Simulation summary

Q: What does HSE06//r2SCAN+rVV10 give for the removal of one surface atom as AlCl3(g) on initially bare α-Al2O3(0001), after replacing 2.9 O per nm² by 2 Cl each (1.37 nm² cell) (remark: not checked against measurements; a rebuilt layer, which a real surface needn't reach; an upper bound)?
A: The energy required for removal at the least strongly held site found, any ligands being taken from the surface is 4.75 eV.

Task: estimate the optB88-vdW//rev-vdW-DF2 result for the reaction TaH2Cp2* → TaH2(Cp)* + (Cp)* on N-terminated ε-TaN(10-11) (remark: this method puts whole depositions too far uphill; an adsorbate's ring lies on the surface, and has nearly left its metal).
Answer: reaction energy E_rxn, non-interacting separate adsorbates -1.29 eV

Task: estimate the PBE0-D3(BJ)//ωB97X-D3(BJ) result for the reactant complex of Sb(N(CH₃)₂)3 + NH₂ → Sb(CH₃NCH₂)(N(CH₃)₂)2 + NH₃ (gas-phase abstraction) (multiplicity = 2) (remark: not checked against measurements).
Answer: enthalpy change from the free reactants at 298 K -74.5 kJ/mol

Task: estimate the HSE06-D3(BJ)//r2SCAN+rVV10 result for the reaction CoCl* + F* + SiCl4(g) → CoCl2* + SiFCl3(g) at a top Co atom (originally bonded to 5 F) on CoF₂ surface with (110) orientation (1.25 nm^2 surface supercell) (remark: not checked against measurements; a structure isn't fully relaxed).
Answer: reaction energy of the ligand's uptake -0.76 eV

Q: What does LC-ωPBE give for a Si dangling bond backed by C_2O in the interface region of SiO₂ on the 3C-SiC(001) substrate (0.8 Å into the 3C-SiC from interface 1, total charge 0, reaction: Si• + H2 → Si-H + H) (remark: one path at one site in one model; may include a change elsewhere in the stack; the products have a lower arrangement; the same calculation in HSE06 missed its lab check)?
A: The E_FS relative to neutral DB + H₂(g) is 1.46 eV.

Task: estimate the ωB97M-V/SMD//B3LYP-D4 result for the Si–Si bond of the Si cluster Si(SiH₃)₃–SiH₃ oxidized by aqueous CH3C(O)OOH in the presence of HF (+3 explicit H2O, [preassociated etchant] = 1 M, stepwise oxidation) (remark: this method missed its lab check; the change with temperature is unreliable).
Answer: Δ‡G at 80 °C (greatest increase from the reactants or any preceding local minimum) 122.1 kJ/mol and lg(k/s⁻¹) per bond from Eyring theory at 80 °C and c(preassociated etchant) = 1 mol/L -5.2

Task: estimate the rev-vdW-DF2//r2SCAN+rVV10 result for the reaction HCl(g) → Cl(surface) + 1/2 H2(g) on gold (111) surface, bare before adsorption, with 6.9 × 10¹⁴ Cl atoms/cm² adsorbed (0.87 nm^2 surface supercell) (remark: r2SCAN+rVV10 missed its lab check; a rebuilt layer, which a real surface needn't reach).
Answer: average reaction energy from zero to this coverage -0.12 eV

Q: What does rev-vdW-DF2 give for the band of the symmetric N-H stretch of hydrogen-bonded NH2 bonded to Al (one mode per cell) at the reacting site before the step N-H* + N-Hf(NH2)3* → (N)2Hf(NH2)2* + NH3 (earlier: HfCl4 binds at N-H and loses Cl as HCl, then NH3 replaces the grafted group's Cl with NH2, releasing HCl (three times)) on AlN(101̄0) surface with each top-layer Al capped by one NH₂ and each top-layer N by one H (supercell cross-section 0.9 nm²) (remark: not checked against measurements)?
A: The absolute IR intensity A per cell (E-field perpendicular to the surface) is 0.2 km/mol.